First-principles data

Calculations on the (11-20) surface of BaNi3 (space group P63/mmc) (10.2 Å film) with HSE yield a D(E) averaged from about 0.2 eV below to about 0.2 eV above EF of 0.438 states/eV per atom.
Calculations on trigonal Li14Cu2O9 (space group P-3) with GGA-PBEsol yield a net magnetic moment μ of 0.08 μB/atom.